Calculated properties

r²SCAN gives MgZnO2 (Pmc21) with Al on 12.5% of the Mg sites (2.6×10²¹ cm⁻³) (ordered alloy, periodic array of neutral dopants, at the undoped r2SCAN lattice, no spin-orbit coupling) (remark: the same calculation in HSE06 missed its lab check) a computed change in the band gap on doping (between the host-like band edges) of -0.078 eV.

r2SCAN+rVV10 + harmonic transition-state theory on rescaled rev-vdW-DF2 geometries and vibrations predicts that S migration (inward) at IrSi(011) (Si termination) (axes b < a < c, 1.3 S atoms/nm², from its most stable site up to 2.15 Å deep to that 2.15 to 4.3 Å deep) (remark: not checked against measurements; metastable, as a structure with a displaced host atom lies over 1 eV lower; a whole plane shifted sideways, so it may depend on the slab's size) has a log10 of the rate constant in s⁻¹ (200 °C) of -2.5, a log10 of the rate constant in s⁻¹ (300 °C) of 0.3 and a log10 of the rate constant in s⁻¹ (400 °C) of 2.2.

transition-state theory on HSE06-D3(BJ)//r2SCAN+rVV10 gives the etch step (*O)3Si(OH) + HF(g) + HF(g) → (*O)2SiF(OH) + *OH + HF(g) (HF breaking the Si-O back bond, with a second HF as the proton's relay) on amorphous SiO2 with 1.4 free OH per nm² (at the Si that starts bonded to O at 1.62, O at 1.63, O at 1.65 and O at 1.66 Å, whose 1.66 Å bond breaks, 1.45 nm² cell) (remark: r2SCAN+rVV10 missed its lab check on barriers; a higher saddle may lie on the way; one patch of a glass that a learned potential made; one site of one small amorphous model; the barrier may be largely the molecule's release from another site; the surface is metastable, as it has a lower form) a log10 of the rate constant of crossing the barrier in s⁻¹ (from the adsorbed state, 25 °C) of -3.9 and a log10 of the rate constant of crossing the barrier in s⁻¹ (from the adsorbed state, 250 °C) of 3.4.

rev-vdW-DF2 predicts that the reaction AlH(CH3)2* + Ti(CH3)Cl3* → AlH(CH3)2Cl* + Ti(CH3)Cl2* on Al-terminated Al3Ti(110) (remark: this method missed its lab check) has an activation barrier from the separately adsorbed reactants of 0.50 eV.

r²SCAN gives Sb on Si's site next to interstitial O in zinc-blende SiGe (F-43m) (an ordered alloy, charge -1, Cs symmetry, local vibrational mode: the highest of 8, an asymmetric Si-O-Si stretch) a share of the mode's kinetic energy (on the defect's O) of 0.82, a share of the mode's kinetic energy (on a Si 1.75 Å from the defect's O, the higher in share of 2 such) of 0.09, a share of the mode's kinetic energy (on a Si 1.75 Å from the defect's O, the lower in share of 2 such) of 0.08 and an angle of the motion from a ⟨110⟩ direction (for the defect's O) of 0 degrees.

r2SCAN+rVV10 with HSE06 band edges predicts that Pb on Cd's site in zinc-blende CdTe (F-43m) (remark: a further charge may be stable) has a lowest stable charge of 0.00 e.

LC-ωPBE-D3(BJ)/SMD//B3LYP-D4 gives the aqueous cleavage of the Si-O bond of Si(OSiH3)2(CH3)-OSiH3 (a cluster model of a low-k organosilicate) by water (helped by acetic acid) (3 extra explicit H2O, [etchant] = 1 M, associative alternative to the lowest pathway found) (remark: this method missed its lab check) a Gibbs energy barrier at 25 °C (largest rise from the reactants or any minimum reached first) of 102.3 kJ/mol.

HSE06 on r2SCAN geometries predicts that an O atom (bonded to 2 Ga and 2 Zn; 3.05 Å from the defect) at an O vacancy (charge +2; the missing O was bonded to 1 Ga and 3 Zn; nearest metals Zn at 1.7 Å, Ga at 2.3 Å, Ga at 2.6 Å, Zn at 2.8 Å and Zn at 2.8 Å) in amorphous 1:3:6 indium-gallium-zinc oxide (remark: such values missed their lab check; a learned potential made the glass; includes a lasting rearrangement of the glass; the sign means little, as η is near 1) has a quadrupole coupling C_Q of ¹⁷O of -1.82 MHz.

r2SCAN+rVV10 predicts that a surface Ti atom (bonded to 8 Si, and to N of the adsorbate; 0.1 Å above the adsorbate-free surface's top heavy atom) beside reacted ZrCp(NMe2)3 (split into C9H17N2Zr (on Si and Ti) and C2H6N (on Ti)) on bare (001) surface of C54-TiSi2 (adsorbed at a surface density of 0.64 × 10¹⁴ per cm²) (remark: the thin slab distorts; the surface is metastable, as it has a lower form; other products may be lower) has a shortest bond length Ti-Si of 2.64 Å, a longest bond length Ti-Si of 2.87 Å and a bond length Ti-N (to the adsorbate) of 2.16 Å.

HSE06 on r2SCAN geometries gives an O atom (bonded to 2 In, 1 Ga and 1 Zn; 2.64 Å from the defect) at an O vacancy (charge 0; the missing O was bonded to 2 In and 2 Ga; nearest metals In at 1.9 Å, Ga at 2.1 Å, Ga at 2.2 Å, In at 2.4 Å and Zn at 2.9 Å) in amorphous 2:1:2 indium-gallium-zinc oxide (remark: such values missed their lab check; a learned potential made the glass; it may ionize in a larger cell; the sign means little, as η is near 1) a quadrupole coupling C_Q of ¹⁷O of 2.09 MHz.

r2SCAN on HSE06 geometries predicts that a substitutional carbon dopant complexed with a hydrogen interstitial defect in Ge-I (at the measured lattice, charge 0, spin 1/2, about C3v symmetry, nucleus: Ge with 1 H at 2.17 Å and 3 Ge at 2.41 to 2.42 Å, with the most spin) has a net spin on the atom (in its Voronoi cell) of 0.428 electrons.

LAK on r2SCAN geometries gives Se-doped AlAs (F-43m, 3.4×10²⁰ cm⁻³, 1.56% of As sites substituted) (periodic dopants in charge state q = 0, undoped lattice parameters from r2SCAN, w/o SOC) (remark: not checked against measurements) a number of free electrons per dopant of 1.

LAK on r2SCAN geometries predicts that an O atom (bonded to 1 In and 2 Ga; 3.56 Å from the defect) (the higher in coupling of 2 such) at an O vacancy holding two H (charge +2; as one H on metal and a hydroxyl; the missing O was bonded to 1 In, 1 Ga and 1 Zn; nearest metals Zn at 1.9 Å, Ga at 2.1 Å, In at 2.9 Å, Ga at 3.3 Å and Ga at 3.3 Å) in amorphous 1:2:1 indium-gallium-zinc oxide (remark: such values missed their lab check; a learned potential made the glass) has a quadrupole coupling C_Q of ¹⁷O of 4.76 MHz.

G0W0@ωB97X-D3(BJ)//ωB97X-D3(BJ) predicts that gaseous Co(OH) (name: hydroxocobalt) (remark: not checked against measurements; spin-contaminated) has a binding energy of occupied level 7 (counted from the highest, with levels of like energy grouped) of 10.7 eV, a binding energy of occupied level 8 (counted from the highest, with levels of like energy grouped) of 11.0 eV, a binding energy of occupied level 9 (counted from the highest, with levels of like energy grouped) of 11.3 eV, a binding energy of occupied level 10 (counted from the highest, with levels of like energy grouped) of 11.5 eV, a binding energy of occupied level 11 (counted from the highest, with levels of like energy grouped) of 12.3 eV and a binding energy of occupied level 12 (counted from the highest, with levels of like energy grouped) of 12.4 eV.

B3LYP-D4/C-PCM gives the first transition state in the aqueous cleavage of the Si-O bond of Si(OH)3-OAl(OH)2(H2O) (a cluster model of a silicate of Al) by water (helped by H3PO4) (3 further explicit waters, etchant at 1 mol/L, associative path; at this point: Si-O forms and H transfer) a Si-O distance (bond to the leaving group) of 1.717 Å, a magnitude of the imaginary frequency of 114 cm-1, a Si-O distance (forming bond) of 2.260 Å and an angle between the forming bond and the bond to the leaving group of 177 degrees.

rev-vdW-DF2//r2SCAN+rVV10 predicts that the reaction O-H* + SiHMe(OEt)2 → O-SiHMe(OEt)* + EtOH (first ligand exchange) on hydroxylated α-Al2O3(0001) (15.3 bridging OH nm⁻²) (periodic cell with a 1.37 nm² cross section) (remark: r2SCAN+rVV10 missed its lab check on barriers; a higher saddle may lie on the way) has an activation barrier (from the adsorbed state) of 0.93 eV, a transition-state energy (relative to the separated reactants) of 0.09 eV, a reverse barrier (from the adsorbed products) of 1.02 eV and an overall barrier (largest rise from any state to a later one, desorption included) of 0.93 eV.